Formula; Symmetry; System; Functional; Remark; Result
L12 NbRh3; -; substitutional palladium impurity at the niobium site, doped with 12.5% palladium; SCAN+rVV10; -; density of states N(E) averaged over approximately E_F ± 0.4 eV 0.750 states/eV per atom
Ba4FeBi3O12; Im-3m, #229; neutral vacancy on the oxygen sublattice (next to 2 Bi), 40-atom supercell; GGA-PBEsol; -; "density of states N(E) averaged over approximately E_F ± 0.4 eV 0.120 states/eV per atom; highest spin magnetic moment among all atomic sites 3.194 μB"
Cu2C3S3; P-1, #2; -; GGA-PBEsol; doubtful: the average over energy may be far from the value at the Fermi level itself, and can even change the other way; density of states N(E) averaged over approximately E_F ± 0.4 eV 0.211 states/eV per atom
SrNiGa3; I4mm, #107; substitutional silicon impurity at the gallium site (6-fold site), doped with 16.7% silicon; GGA-PBEsol; -; density of states N(E) averaged over approximately E_F ± 0.4 eV 0.464 states/eV per atom
scandium monoarsenide; P6_3/mmc, #194; substitutional titanium impurity at the scandium site, 1/16 substitution; r2SCAN meta-GGA; -; density of states N(E) averaged over approximately E_F ± 0.4 eV 0.238 states/eV per atom
Fe2AlCd11; Cm; -; GGA-PBEsol; -; "density of states N(E) averaged over approximately E_F ± 0.4 eV 0.566 states/eV per atom; electron spin polarization in an energy window around E_F -44.96 %; highest spin magnetic moment among all atomic sites 2.221 μB; FeAl6–FeCd6 mixing energy (Cmcm endmembers as reference) 25.79 meV/atom"
ZrPtSe2Te2; P3m1; Cl substituting for Se (next to 3 Zr), 1 in 8; mBEEF; -; density of states N(E) averaged over approximately E_F ± 0.4 eV 0.255 states/eV per atom
SrPt2B; P3_212, #153; substitutional gallium impurity at the boron site, 1/9 substitution; mBEEF; -; density of states N(E) averaged over approximately E_F ± 0.4 eV 0.350 states/eV per atom
Hf3Zr2S6Te4; P1, #1; neutral vacancy on the tellurium sublattice (site 3 of 4), 30-atom supercell; HSE03; -; density of states N(E) averaged over approximately E_F ± 0.4 eV 0.344 states/eV per atom
Ti2Ir2In; P4/mbm; neutral Ir vacancy, 40-atom cell; HSE06 hybrid DFT; -; density of states N(E) averaged over approximately E_F ± 0.4 eV 0.474 states/eV per atom
Hf6Al2N; Fm-3m, #225; -; r2SCAN+SOC; -; density of states N(E) averaged over approximately E_F ± 0.4 eV 0.747 states/eV per atom
fluorite-type PtAl2; Fm-3m; Sn substituting for Pt, 1 in 16; r2SCAN meta-GGA; -; density of states N(E) averaged over approximately E_F ± 0.4 eV 0.349 states/eV per atom